Relaxed structures from a DFT study of hexafluorobutadiene adsorbed on GaN(0001), with NH2 on three in four of the top Ga atoms and NH3 on the rest

They can include metastable forms and reference structures, such as a clean host or a free molecule. Learned potentials proposed many of the starting structures, and made any amorphous part.

A slab (C4F6Ga48H36N60), relaxed in r2SCAN+rVV10 with the first 57 atoms held:
154
Lattice="11.0056 0 0 -5.5028 9.5311 0 0 0 33" pbc="T T F"
H 1.828 0.011 5
H -0.904 1.588 5
H 1.828 3.165 5
H 7.331 3.188 5
H 4.598 4.766 5
H 7.33 6.342 5
H 1.827 6.365 5
H -0.904 7.942 5
H 1.828 9.52 5
N 7.339 0.003 6.02
N 4.586 1.588 5.954
N 10.085 1.588 6.02
N 1.836 3.18 6.02
N 7.339 3.174 6.02
N -0.917 4.766 5.954
N 4.582 4.766 6.02
N -3.667 6.357 6.02
N 1.836 6.351 6.02
N -0.921 7.942 6.02
N 4.586 7.943 5.954
N -3.667 9.528 6.02
Ga 3.708 0.068 6.603
Ga 0.917 1.588 6.64
Ga 6.341 1.589 6.604
Ga 3.708 3.109 6.603
Ga -1.795 3.245 6.604
Ga 0.839 4.766 6.603
Ga 6.42 4.766 6.64
Ga -1.795 6.286 6.603
Ga 3.708 6.422 6.603
Ga 0.917 7.943 6.64
Ga 6.342 7.943 6.603
Ga 3.708 9.463 6.604
N 3.668 0 8.56
N 9.171 0 8.56
N 0.917 1.589 8.56
N 6.42 1.589 8.56
N -1.834 3.177 8.56
N 3.668 3.177 8.56
N 0.917 4.766 8.56
N 6.42 4.766 8.56
N -1.834 6.354 8.56
N 3.668 6.354 8.56
N -4.586 7.943 8.56
N 0.917 7.943 8.56
Ga 1.834 0 9.198
Ga 7.337 0 9.198
Ga -0.917 1.589 9.198
Ga 4.586 1.589 9.198
Ga 1.834 3.177 9.198
Ga 7.337 3.177 9.198
Ga -0.917 4.766 9.198
Ga 4.586 4.766 9.198
Ga -3.668 6.354 9.198
Ga 1.834 6.354 9.198
Ga -0.917 7.943 9.198
Ga 4.586 7.943 9.198
N 1.836 0.004 11.144
N -0.912 1.587 11.137
N 4.586 1.587 11.147
N 1.831 3.172 11.136
N 7.337 3.184 11.137
N -0.919 4.767 11.146
N 4.593 4.764 11.136
N 1.831 6.36 11.136
N 7.334 6.354 11.145
N -0.916 7.941 11.145
N 4.588 7.944 11.146
N 1.829 9.529 11.137
Ga 9.164 0.005 11.779
Ga 0.917 1.588 11.803
Ga 6.426 1.594 11.782
Ga 3.665 3.182 11.778
Ga 9.171 3.17 11.781
Ga 0.922 4.766 11.777
Ga 6.421 4.766 11.805
Ga 3.667 6.348 11.774
Ga -1.84 6.357 11.793
Ga -4.58 7.947 11.791
Ga 0.915 7.944 11.802
Ga -1.833 9.527 11.794
N 9.156 0.004 13.719
N 0.918 1.587 13.743
N 6.431 1.601 13.723
N 3.662 3.185 13.716
N 9.174 3.164 13.722
N 0.926 4.767 13.715
N 6.422 4.768 13.744
N 3.665 6.345 13.712
N -1.845 6.351 13.748
N 0.914 7.945 13.741
N -4.583 7.955 13.745
N -1.826 9.525 13.748
Ga 4.592 1.603 14.29
Ga -0.909 4.755 14.289
Ga 4.572 7.941 14.278
Ga 1.843 0.015 14.409
Ga 7.324 0.003 14.395
Ga 10.093 1.576 14.39
Ga 1.832 3.18 14.396
Ga 7.345 3.188 14.401
Ga 4.585 4.763 14.395
Ga 1.837 6.356 14.384
Ga 7.32 6.357 14.409
Ga -0.91 7.929 14.408
N 7.184 0.073 16.308
N 1.976 0.167 16.311
N 10.088 1.435 16.306
N 4.645 1.699 16.281
N 1.728 3.199 16.308
N 7.479 3.279 16.314
N -0.857 4.666 16.281
N 4.618 4.667 16.305
N 1.887 6.428 16.299
N 7.114 6.408 16.309
N -0.849 7.734 16.311
N 4.453 7.938 16.268
H 4.693 2.705 16.541
H -0.012 4.122 16.546
H 3.558 7.473 16.519
H 5.484 1.185 16.597
H 1.833 2.221 16.593
H -1.725 4.198 16.593
H 5.403 5.255 16.594
H 0.978 6.819 16.564
H 4.47 8.922 16.58
H 8.043 0.456 16.697
H 3.787 1.29 16.658
H -0.077 1.879 16.667
H 9.341 2.023 16.666
H 7.37 2.352 16.716
H 2.549 3.644 16.709
H 6.677 3.785 16.68
H 3.814 5.14 16.707
H 1.855 5.486 16.679
H -0.785 5.615 16.656
H -3.672 7.311 16.712
H 5.236 7.404 16.655
H -1.744 7.481 16.71
H 1.654 8.658 16.676
H -2.858 9.054 16.716
H 1.112 0.091 16.836
H 7.609 5.698 16.838
H -0.481 8.521 16.834
F 3.346 6.104 19.05
F 8.771 1.687 19.179
C 2.427 7.021 19.235
C 9.691 0.759 19.271
F -0.101 1.259 19.297
F 1.221 6.51 19.309
F 5.023 8.164 19.395
C 2.665 8.329 19.375
C 3.95 8.977 19.35
F 1.603 9.134 19.55

A slab (C4F6Ga48H36N60), relaxed in r2SCAN+rVV10 with the first 57 atoms held:
154
Lattice="11.0056 0 0 -5.5028 9.5311 0 0 0 33" pbc="T T F"
H 1.828 0.011 5
H -0.904 1.588 5
H 1.828 3.165 5
H 7.331 3.188 5
H 4.598 4.766 5
H 7.33 6.342 5
H 1.827 6.365 5
H -0.904 7.942 5
H 1.828 9.52 5
N 7.339 0.003 6.02
N 4.586 1.588 5.954
N 10.085 1.588 6.02
N 1.836 3.18 6.02
N 7.339 3.174 6.02
N -0.917 4.766 5.954
N 4.582 4.766 6.02
N -3.667 6.357 6.02
N 1.836 6.351 6.02
N -0.921 7.942 6.02
N 4.586 7.943 5.954
N -3.667 9.528 6.02
Ga 3.708 0.068 6.603
Ga 0.917 1.588 6.64
Ga 6.341 1.589 6.604
Ga 3.708 3.109 6.603
Ga -1.795 3.245 6.604
Ga 0.839 4.766 6.603
Ga 6.42 4.766 6.64
Ga -1.795 6.286 6.603
Ga 3.708 6.422 6.603
Ga 0.917 7.943 6.64
Ga 6.342 7.943 6.603
Ga 3.708 9.463 6.604
N 3.668 0 8.56
N 9.171 0 8.56
N 0.917 1.589 8.56
N 6.42 1.589 8.56
N -1.834 3.177 8.56
N 3.668 3.177 8.56
N 0.917 4.766 8.56
N 6.42 4.766 8.56
N -1.834 6.354 8.56
N 3.668 6.354 8.56
N -4.586 7.943 8.56
N 0.917 7.943 8.56
Ga 1.834 0 9.198
Ga 7.337 0 9.198
Ga -0.917 1.589 9.198
Ga 4.586 1.589 9.198
Ga 1.834 3.177 9.198
Ga 7.337 3.177 9.198
Ga -0.917 4.766 9.198
Ga 4.586 4.766 9.198
Ga -3.668 6.354 9.198
Ga 1.834 6.354 9.198
Ga -0.917 7.943 9.198
Ga 4.586 7.943 9.198
N 1.836 0.004 11.144
N -0.912 1.586 11.138
N 4.586 1.587 11.146
N 1.83 3.172 11.137
N 7.337 3.183 11.138
N -0.919 4.765 11.146
N 4.592 4.765 11.136
N 1.832 6.36 11.136
N 7.333 6.353 11.144
N -0.916 7.94 11.144
N 4.588 7.944 11.146
N 1.829 9.529 11.137
Ga 9.164 0.005 11.781
Ga 0.917 1.587 11.805
Ga 6.427 1.593 11.782
Ga 3.664 3.182 11.777
Ga 9.171 3.169 11.784
Ga 0.922 4.766 11.777
Ga 6.421 4.766 11.805
Ga 3.666 6.348 11.775
Ga -1.84 6.355 11.79
Ga -4.58 7.947 11.791
Ga 0.917 7.944 11.801
Ga -1.833 9.526 11.791
N 9.156 0.005 13.722
N 0.918 1.585 13.745
N 6.431 1.6 13.723
N 3.661 3.186 13.714
N 9.175 3.161 13.726
N 0.926 4.767 13.716
N 6.421 4.767 13.745
N -1.846 6.347 13.743
N 3.665 6.345 13.713
N 0.916 7.944 13.74
N -4.582 7.954 13.744
N -1.825 9.525 13.745
Ga 4.591 1.603 14.286
Ga -0.909 4.753 14.289
Ga 4.573 7.942 14.279
Ga 1.846 0.013 14.409
Ga 7.322 0.004 14.396
Ga 10.093 1.574 14.401
Ga 1.832 3.179 14.395
Ga 7.345 3.188 14.401
Ga 4.584 4.763 14.393
Ga 1.839 6.356 14.388
Ga 7.32 6.355 14.406
Ga -0.911 7.925 14.398
N 7.187 0.07 16.314
N 1.986 0.164 16.31
N 10.097 1.41 16.316
N 4.643 1.712 16.273
N 1.729 3.197 16.307
N 7.477 3.267 16.316
N -0.859 4.654 16.282
N 4.616 4.672 16.306
N 1.885 6.427 16.305
N 7.12 6.404 16.308
N -0.843 7.727 16.297
N 4.473 7.935 16.268
H 4.689 2.719 16.529
H -0.012 4.111 16.542
H 3.583 7.475 16.532
H 5.48 1.203 16.596
H 1.836 2.22 16.589
H -1.724 4.18 16.59
H 5.407 5.254 16.591
H 0.969 6.813 16.558
H 5.261 7.396 16.638
H 4.498 8.918 16.586
H 8.064 0.413 16.698
H 3.791 1.302 16.661
H -0.072 1.853 16.686
H 9.345 1.974 16.703
H 7.367 2.33 16.698
H 2.549 3.644 16.708
H 6.674 3.766 16.688
H 3.815 5.154 16.703
H 1.853 5.484 16.684
H -0.79 5.598 16.666
H -3.645 7.304 16.706
H -1.736 7.469 16.698
H 1.635 8.646 16.661
H -2.838 9.064 16.719
H 1.123 0.082 16.835
H 7.615 5.688 16.829
H -0.507 8.538 16.802
F 4.731 0.04 18.832
F 2.954 7.975 18.953
C 1.884 7.287 19.27
F 2.133 6.01 19.398
C 0.689 7.836 19.499
C 0.382 9.237 19.459
F 6.353 1.969 19.737
F -0.339 7.009 19.78
C 6.629 0.704 19.935
F 7.732 0.537 20.621

A slab (C4F6Ga48H36N60), relaxed in r2SCAN+rVV10 with the first 57 atoms held:
154
Lattice="11.0056 0 0 -5.5028 9.5311 0 0 0 33" pbc="T T F"
H 1.828 0.011 5
H -0.904 1.588 5
H 1.828 3.165 5
H 7.331 3.188 5
H 4.598 4.766 5
H 7.33 6.342 5
H 1.827 6.365 5
H -0.904 7.942 5
H 1.828 9.52 5
N 7.339 0.003 6.02
N 4.586 1.588 5.954
N 10.085 1.588 6.02
N 1.836 3.18 6.02
N 7.339 3.174 6.02
N -0.917 4.766 5.954
N 4.582 4.766 6.02
N -3.667 6.357 6.02
N 1.836 6.351 6.02
N -0.921 7.942 6.02
N 4.586 7.943 5.954
N -3.667 9.528 6.02
Ga 3.708 0.068 6.603
Ga 0.917 1.588 6.64
Ga 6.341 1.589 6.604
Ga 3.708 3.109 6.603
Ga -1.795 3.245 6.604
Ga 0.839 4.766 6.603
Ga 6.42 4.766 6.64
Ga -1.795 6.286 6.603
Ga 3.708 6.422 6.603
Ga 0.917 7.943 6.64
Ga 6.342 7.943 6.603
Ga 3.708 9.463 6.604
N 3.668 0 8.56
N 9.171 0 8.56
N 0.917 1.589 8.56
N 6.42 1.589 8.56
N -1.834 3.177 8.56
N 3.668 3.177 8.56
N 0.917 4.766 8.56
N 6.42 4.766 8.56
N -1.834 6.354 8.56
N 3.668 6.354 8.56
N -4.586 7.943 8.56
N 0.917 7.943 8.56
Ga 1.834 0 9.198
Ga 7.337 0 9.198
Ga -0.917 1.589 9.198
Ga 4.586 1.589 9.198
Ga 1.834 3.177 9.198
Ga 7.337 3.177 9.198
Ga -0.917 4.766 9.198
Ga 4.586 4.766 9.198
Ga -3.668 6.354 9.198
Ga 1.834 6.354 9.198
Ga -0.917 7.943 9.198
Ga 4.586 7.943 9.198
N 1.836 0.003 11.145
N -0.912 1.585 11.137
N 4.586 1.587 11.147
N 1.831 3.171 11.136
N 7.337 3.183 11.138
N -0.92 4.766 11.146
N 4.593 4.764 11.136
N 1.832 6.36 11.136
N 7.333 6.354 11.145
N -0.916 7.94 11.144
N 4.588 7.945 11.146
N 1.83 9.529 11.137
Ga 9.165 0.004 11.783
Ga 0.916 1.587 11.804
Ga 6.427 1.593 11.783
Ga 3.665 3.182 11.778
Ga 9.171 3.168 11.782
Ga 0.923 4.766 11.773
Ga 6.421 4.766 11.806
Ga 3.668 6.349 11.775
Ga -1.84 6.356 11.79
Ga -4.581 7.946 11.794
Ga 0.916 7.945 11.801
Ga -1.833 9.526 11.793
N 9.156 0.004 13.724
N 0.917 1.585 13.743
N 6.431 1.6 13.725
N 3.663 3.185 13.716
N 9.174 3.16 13.723
N 0.926 4.766 13.71
N 6.422 4.767 13.746
N 3.668 6.345 13.712
N -1.846 6.35 13.743
N 0.914 7.945 13.739
N -4.584 7.954 13.748
N -1.825 9.525 13.747
Ga 4.592 1.602 14.29
Ga -0.91 4.754 14.28
Ga 4.571 7.941 14.289
Ga 1.844 0.014 14.408
Ga 7.323 0.003 14.398
Ga 10.093 1.575 14.401
Ga 1.831 3.179 14.387
Ga 7.346 3.188 14.402
Ga 4.585 4.763 14.396
Ga 1.839 6.356 14.38
Ga 7.32 6.355 14.409
Ga -0.91 7.926 14.402
N 7.176 0.056 16.313
N 1.985 0.169 16.311
N 10.107 1.414 16.314
N 4.647 1.696 16.283
N 1.748 3.202 16.303
N 7.484 3.273 16.315
N -0.854 4.663 16.27
N 4.618 4.668 16.309
N 1.897 6.426 16.29
N 7.125 6.403 16.311
N -0.842 7.735 16.305
N 4.463 7.935 16.281
H 4.698 2.7 16.545
H -0.004 4.127 16.527
H 3.572 7.473 16.545
H 5.484 1.177 16.596
H 1.849 2.222 16.581
H -1.714 4.185 16.589
H 5.415 5.243 16.594
H -0.79 5.611 16.648
H 0.985 6.808 16.559
H 4.488 8.919 16.596
H 8.028 0.44 16.714
H 3.788 1.288 16.66
H -0.061 1.856 16.683
H 9.357 1.971 16.714
H 7.38 2.343 16.71
H 2.593 3.632 16.672
H 6.683 3.775 16.688
H 3.825 5.159 16.714
H 1.878 5.483 16.67
H -3.653 7.305 16.709
H 5.25 7.398 16.655
H -1.732 7.484 16.716
H 1.667 8.631 16.657
H -2.85 9.054 16.713
H 1.118 0.089 16.831
H 7.626 5.694 16.834
H -0.482 8.54 16.805
F -0.13 3.397 19.089
C 1.078 3.883 19.249
F 1.987 2.942 19.326
F -0.844 5.979 19.297
C 0.464 6.293 19.329
C 0.779 7.592 19.324
F 1.995 8.078 19.324
F -0.133 8.54 19.321
C 1.379 5.183 19.353
F 2.678 5.498 19.493

A slab (C4F6Ga48H36N60), relaxed in r2SCAN+rVV10 with the first 57 atoms held:
154
Lattice="11.0056 0 0 -5.5028 9.5311 0 0 0 33" pbc="T T F"
H 1.828 0.011 5
H -0.904 1.588 5
H 1.828 3.165 5
H 7.331 3.188 5
H 4.598 4.766 5
H 7.33 6.342 5
H 1.827 6.365 5
H -0.904 7.942 5
H 1.828 9.52 5
N 7.339 0.003 6.02
N 4.586 1.588 5.954
N 10.085 1.588 6.02
N 1.836 3.18 6.02
N 7.339 3.174 6.02
N -0.917 4.766 5.954
N 4.582 4.766 6.02
N -3.667 6.357 6.02
N 1.836 6.351 6.02
N -0.921 7.942 6.02
N 4.586 7.943 5.954
N -3.667 9.528 6.02
Ga 3.708 0.068 6.603
Ga 0.917 1.588 6.64
Ga 6.341 1.589 6.604
Ga 3.708 3.109 6.603
Ga -1.795 3.245 6.604
Ga 0.839 4.766 6.603
Ga 6.42 4.766 6.64
Ga -1.795 6.286 6.603
Ga 3.708 6.422 6.603
Ga 0.917 7.943 6.64
Ga 6.342 7.943 6.603
Ga 3.708 9.463 6.604
N 3.668 0 8.56
N 9.171 0 8.56
N 0.917 1.589 8.56
N 6.42 1.589 8.56
N -1.834 3.177 8.56
N 3.668 3.177 8.56
N 0.917 4.766 8.56
N 6.42 4.766 8.56
N -1.834 6.354 8.56
N 3.668 6.354 8.56
N -4.586 7.943 8.56
N 0.917 7.943 8.56
Ga 1.834 0 9.198
Ga 7.337 0 9.198
Ga -0.917 1.589 9.198
Ga 4.586 1.589 9.198
Ga 1.834 3.177 9.198
Ga 7.337 3.177 9.198
Ga -0.917 4.766 9.198
Ga 4.586 4.766 9.198
Ga -3.668 6.354 9.198
Ga 1.834 6.354 9.198
Ga -0.917 7.943 9.198
Ga 4.586 7.943 9.198
N 1.835 0.003 11.145
N -0.912 1.585 11.137
N 4.586 1.587 11.147
N 1.831 3.171 11.136
N 7.336 3.183 11.138
N -0.92 4.766 11.146
N 4.593 4.764 11.136
N 1.832 6.36 11.136
N 7.333 6.354 11.145
N -0.916 7.941 11.144
N 4.588 7.945 11.146
N 1.829 9.529 11.137
Ga 9.165 0.004 11.783
Ga 0.916 1.587 11.804
Ga 6.427 1.593 11.783
Ga 3.665 3.182 11.778
Ga 9.17 3.168 11.781
Ga 0.923 4.766 11.773
Ga 6.421 4.766 11.806
Ga 3.668 6.349 11.775
Ga -1.841 6.356 11.79
Ga -4.582 7.947 11.794
Ga 0.916 7.945 11.801
Ga -1.833 9.527 11.792
N 9.156 0.005 13.724
N 0.916 1.586 13.743
N 6.431 1.6 13.725
N 3.663 3.185 13.716
N 9.174 3.161 13.723
N 0.926 4.767 13.71
N 6.422 4.767 13.746
N 3.668 6.345 13.712
N -1.846 6.35 13.742
N 0.914 7.945 13.738
N -4.584 7.954 13.748
N -1.826 9.525 13.747
Ga 4.591 1.602 14.29
Ga -0.91 4.754 14.28
Ga 4.571 7.941 14.289
Ga 1.844 0.015 14.408
Ga 7.323 0.003 14.398
Ga 10.093 1.576 14.401
Ga 1.83 3.18 14.388
Ga 7.346 3.188 14.401
Ga 4.585 4.764 14.396
Ga 1.839 6.356 14.38
Ga 7.32 6.356 14.409
Ga -0.911 7.926 14.402
N 7.175 0.057 16.313
N 1.984 0.169 16.311
N 10.107 1.415 16.314
N 4.646 1.696 16.283
N 1.747 3.203 16.304
N 7.484 3.274 16.314
N -0.855 4.664 16.269
N 4.618 4.669 16.309
N 1.896 6.427 16.291
N 7.125 6.403 16.311
N -0.842 7.736 16.304
N 4.463 7.936 16.281
H 4.697 2.701 16.545
H -0.004 4.128 16.526
H 3.572 7.473 16.545
H 5.483 1.178 16.597
H 1.848 2.223 16.582
H -1.715 4.186 16.589
H 5.415 5.244 16.593
H -0.791 5.612 16.647
H 0.984 6.809 16.559
H 4.488 8.92 16.596
H 8.027 0.44 16.714
H 3.787 1.289 16.66
H -0.062 1.857 16.683
H 9.356 1.972 16.714
H 7.379 2.343 16.71
H 2.591 3.633 16.674
H 6.683 3.776 16.687
H 3.825 5.159 16.714
H 1.877 5.484 16.671
H -3.653 7.306 16.709
H 5.25 7.399 16.655
H -1.733 7.484 16.716
H 1.667 8.631 16.657
H -2.851 9.054 16.714
H 1.117 0.09 16.831
H 7.626 5.694 16.834
H -0.483 8.542 16.804
F -0.159 3.416 19.087
F 1.956 2.956 19.333
C 1.049 3.899 19.25
F -0.868 5.999 19.287
C 0.44 6.311 19.326
C 0.759 7.609 19.323
F 1.975 8.093 19.331
F -0.152 8.558 19.316
C 1.353 5.198 19.355
F 2.651 5.511 19.5

A slab (C4F6Ga48H36N60), relaxed in r2SCAN+rVV10 with the first 57 atoms held:
154
Lattice="11.0056 0 0 -5.5028 9.5311 0 0 0 33" pbc="T T F"
H 1.828 0.011 5
H -0.904 1.588 5
H 1.828 3.165 5
H 7.331 3.188 5
H 4.598 4.766 5
H 7.33 6.342 5
H 1.827 6.365 5
H -0.904 7.942 5
H 1.828 9.52 5
N 7.339 0.003 6.02
N 4.586 1.588 5.954
N 10.085 1.588 6.02
N 1.836 3.18 6.02
N 7.339 3.174 6.02
N -0.917 4.766 5.954
N 4.582 4.766 6.02
N -3.667 6.357 6.02
N 1.836 6.351 6.02
N -0.921 7.942 6.02
N 4.586 7.943 5.954
N -3.667 9.528 6.02
Ga 3.708 0.068 6.603
Ga 0.917 1.588 6.64
Ga 6.341 1.589 6.604
Ga 3.708 3.109 6.603
Ga -1.795 3.245 6.604
Ga 0.839 4.766 6.603
Ga 6.42 4.766 6.64
Ga -1.795 6.286 6.603
Ga 3.708 6.422 6.603
Ga 0.917 7.943 6.64
Ga 6.342 7.943 6.603
Ga 3.708 9.463 6.604
N 3.668 0 8.56
N 9.171 0 8.56
N 0.917 1.589 8.56
N 6.42 1.589 8.56
N -1.834 3.177 8.56
N 3.668 3.177 8.56
N 0.917 4.766 8.56
N 6.42 4.766 8.56
N -1.834 6.354 8.56
N 3.668 6.354 8.56
N -4.586 7.943 8.56
N 0.917 7.943 8.56
Ga 1.834 0 9.198
Ga 7.337 0 9.198
Ga -0.917 1.589 9.198
Ga 4.586 1.589 9.198
Ga 1.834 3.177 9.198
Ga 7.337 3.177 9.198
Ga -0.917 4.766 9.198
Ga 4.586 4.766 9.198
Ga -3.668 6.354 9.198
Ga 1.834 6.354 9.198
Ga -0.917 7.943 9.198
Ga 4.586 7.943 9.198
N 1.835 0.006 11.141
N 7.332 0 11.141
N -0.912 1.585 11.139
N 4.586 1.587 11.148
N 1.831 3.172 11.137
N 7.337 3.18 11.136
N -0.914 4.763 11.142
N 4.588 4.766 11.136
N 1.834 6.361 11.139
N 7.334 6.353 11.145
N -0.912 7.942 11.141
N 4.582 7.946 11.146
Ga 9.162 0.007 11.793
Ga 0.917 1.589 11.808
Ga 6.425 1.593 11.791
Ga 3.664 3.182 11.782
Ga 9.172 3.17 11.781
Ga 0.927 4.766 11.782
Ga 6.416 4.758 11.79
Ga 3.667 6.35 11.787
Ga -1.829 6.354 11.773
Ga 0.92 7.946 11.806
Ga -4.588 7.953 11.777
Ga -1.835 9.525 11.791
N 9.154 0.006 13.737
N 0.921 1.586 13.747
N 6.424 1.605 13.737
N 3.665 3.189 13.719
N 9.172 3.166 13.716
N 0.93 4.767 13.72
N 6.419 4.76 13.732
N -1.833 6.345 13.725
N 3.67 6.347 13.729
N 0.918 7.946 13.744
N -4.588 7.954 13.731
N -1.833 9.518 13.739
Ga 4.579 1.597 14.292
Ga -0.907 4.747 14.292
Ga 7.33 6.354 14.275
Ga 4.574 7.945 14.304
Ga 1.84 0.01 14.419
Ga 7.317 0.006 14.418
Ga -0.911 1.583 14.408
Ga 1.834 3.177 14.401
Ga 7.346 3.181 14.411
Ga 4.592 4.764 14.409
Ga 1.838 6.358 14.402
Ga -0.905 7.926 14.398
F -3.682 6.399 16.125
N 1.894 0.062 16.334
N 7.082 0.089 16.315
N 10.086 1.466 16.315
N 4.543 1.601 16.282
N 1.75 3.22 16.312
N 7.526 3.281 16.308
N -0.834 4.705 16.279
N 4.601 4.66 16.314
N 1.904 6.497 16.302
N -0.962 7.686 16.301
N 4.504 8.005 16.296
H 0.049 4.225 16.543
H -1.946 7.584 16.531
H 3.683 1.12 16.589
H 5.391 1.083 16.581
H 9.256 1.967 16.637
H 4.552 2.583 16.602
H -1.641 4.185 16.641
H 7.304 4.22 16.625
H -0.832 5.677 16.613
H 0.996 6.853 16.602
H 3.622 7.543 16.586
H 4.502 9.004 16.577
H 0.984 0.358 16.683
H -0.154 2.017 16.695
H 1.832 2.268 16.664
H 2.583 3.677 16.678
H 5.504 4.958 16.671
H 3.94 5.309 16.729
H 5.291 7.525 16.729
H -3.505 8.646 16.686
H 1.719 8.698 16.72
H 7.794 0.667 16.75
H 6.912 2.666 16.83
H 1.971 5.594 16.762
H -0.618 8.508 16.79
H -1.838 7.249 18.528
F 7.691 5.356 18.749
F 3.793 6.318 18.822
C -3.67 6.604 19.049
N -2.621 7.456 19.136
H -2.866 8.434 19.182
C 6.043 6.882 19.307
C 4.96 5.965 19.433
F 5.758 8.202 19.554
F 4.001 3.899 19.954
C 4.977 4.777 20.038
F 5.988 4.317 20.74
